DFT results

m-HfO₂, Ba dopant on a Hf site paired with an O-site vacancy, on the O site with 3 Hf neighbours at a mean 2.08 Å, net spin 1 μB at charge -1 and 0 μB at charge -2 by r2SCAN + one-dimensional multiphonon theory with HSE06 coupling (remark: depends on where the coupling is taken; such values missed their lab check badly, and real capture can be far faster) → direct non-radiative multiphonon capture cross-section for electrons at 300 K, defect initially in charge state -1 2.3e-21 cm²